Computed values

Formula  Space group  System  Theory  Remark  Result
Ga4TaNb3O16  C2  -1.2% uniaxial strain along [001]  HSE06 hybrid DFT  -  distance from niobium to the furthest atom in its first coordination sphere 2.147 angstrom; average transverse strain 0.291 %
monoclinic Al5Cu3NiPt  Cm  -  PET-OMat-S (machine-learned potential)  -  softest optical mode frequency at q = 0 (negative if unstable) 84.02 cm^-1
monoclinic Pt2Sn2TaTe10  C2/m  -  rev-vdW-DF2  -  volume per atom 28 Å3/atom
orthorhombic AlGa3In2As6  C222  (001) plane strained biaxially by +3%, remaining dimensions unchanged  r2SCAN meta-GGA  -  avg. in-plane stress (+ = tension) 3.959 GPa
tetragonal Ag2Ta3  I4/mmm  -  r2SCAN+rVV10  -  volume per atom 17 Å3/atom
tetragonal Cu4Al3  I4/mmm  [001] axis strained uniaxially by +0.5%  EAM (force field)  -  volume per atom 14 Å3/atom
SrPdSb3  I4mm  -  WC  -  DOS within ~0.2 eV of EF 0.424 states/eV per atom
C10H16N2O3Te4  C2/c  -  rVV10  -  volume per atom 13 Å3/atom
orthorhombic PdGe2  Cmce  constrained to the CoGe2 lattice  DFT (PBEsol)  -  K0 290 GPa
trigonal BiSc2Sb  P3m1  P3m1 ordering, 12% unlike pairs  HSE06 hybrid DFT  -  DOS within ~0.4 eV of EF 0.148 states/eV per atom
orthorhombic Ni4Pd3  Imm2  ferromagnetic  HISS  -  net spin moment 0.7 Bohr magnetons per atom
BaIrCu2  R-3m  -  DFT-LDA  doubtful: it includes the strain energy of another functional's geometry  formation enthalpy 0.0 eV/atom
tetragonal SnCd2La5  I4/mcm  under biaxial strain of -1.2% in the (001) plane  DFT (PBEsol)  -  DOS within ~0.4 eV of EF 1.280 states/eV per atom; elastic strain energy 1.701 meV atom⁻¹; avg. in-plane stress (+ = tension) -0.836 GPa
rhombohedral AlIn5YN7  R3m  -  SevenNet-l3i5 (machine-learned potential)  -  softest optical mode frequency at q = 0 (negative if unstable) -37.75 cm^-1
Al2Ga4SbPAs4  Cm  -  MACE-MPA-0 (machine-learned potential)  -  formation enthalpy -0.4 eV/atom
SrAg2AuGa4  I4/mmm  -  DFT (PBEsol)  -  DOS within ~0.4 eV of EF 0.390 states/eV per atom
CaPt4In2Sn  R-3m  -  HSEsol+SOC  -  volume per atom 18 Å3/atom
rhombohedral Al7PAs6  R3m  -  r2SCAN meta-GGA  -  conduction-band effective mass 0.32 m₀
trigonal Ni2Fe3  P-3m1  -  r2SCAN meta-GGA  -  volume per atom 13 Å3/atom
rhombohedral Sb2Sc2Se3Te3  R3m  under biaxial strain of -0.5% in the (0001) plane  HSE06+D3  -  calculated minimum direct band gap 0.981 eV; elastic strain energy 0.486 meV atom⁻¹; avg. in-plane stress (+ = tension) -0.519 GPa
CuFeBr2I2  P1  +2% biaxial strain in the (010) plane  r2SCAN meta-GGA  -  net spin moment 0.0 Bohr magnetons per atom
tetragonal Bi8AuZnRh2  I4/mmm  -  PET-OMat-S (machine-learned potential)  -  formation enthalpy -0.1 eV/atom
tetragonal Ga2AsBi  I-42d  -  SCAN  -  volume per atom 27 Å3/atom
tetragonal BiTi2Hf2Sb  I4mm  -  HSE06 hybrid DFT  -  softest optical mode frequency at q = 0 (negative if unstable) 68.26 cm^-1